r²SCAN ΔSCF on r²SCAN+rVV10 geometries predicts that a surface Ta atom (bonded to 5 N, and to C of the adsorbate; 0.6 Å below the adsorbate-free surface's top heavy atom; one of 2 alike) beside intact adsorbed thiophene on TaN(100) (cubic, clean, distorted) (0.65 nm⁻² coverage) (remark: its lab check passed, but had no case like this; the thin slab distorts; the surface is metastable, as it has a lower form; the slab is probably too thin, so it may be 0.4 eV off) has a tantalum 4f7/2 core-electron binding energy shift (ΔCEBE) from the same level in the substrate of -0.15 eV, a Ta 4f7/2 initial-state shift vs. the substrate line of -0.22 eV and a final-state term of ΔEB(Ta 4f7/2) relative to the substrate peak of 0.07 eV.